Simulation summary

DFT (r2SCAN) predicts that dilute-limit Sn incorporation in Hf3BN2 (Immm) has a solution enthalpy ΔH_sol of tin of 5.01 eV, a solution energy of Sn at the solubility limit of 5.73 eV and a Sn-induced volume change per dopant atom of 3.2 Å³.